First-principles data

* baddeleyite-type hafnium oxide, fluorine interstitial defect (F_i): HSE06 nearest-neighbour F–Hf distance, charge state -1 2.12 Å
* HfZrO4 (space group Cmmm), F on O's site, on the 4g site with 1 Hf + 2 Zr neighbours at a mean 2.10 Å: HSE06 nearest-neighbour F–Hf distance, charge state 0 2.21 Å, F dopant offset from the lattice site at q = 0 0.05 Å, nearest-neighbour F–Hf distance, charge state -1 2.17 Å, F dopant offset from the lattice site at q = -1 0.47 Å